Computed values

Sn2Ca4S3O5 [Pm], +0.5% biaxial strain in the (001) plane by HSE06 → theoretical energy gap 1.9 eV
8H-ZnS, +1.2% biaxial strain in the (11-20) plane by HSE06 → theoretical energy gap 3.2 eV [measured: unstrained ZnS (8H, P63mc): band gap 3.83 eV]